First-principles data

When F-43m ZnS(110) on Ia-3 Lu2O3(110) is calculated with r2SCAN+rVV10 with HSE06 band edges, the valence offset (film less substrate) is 1.90 eV and the conduction offset (film less substrate) is -0.417 eV.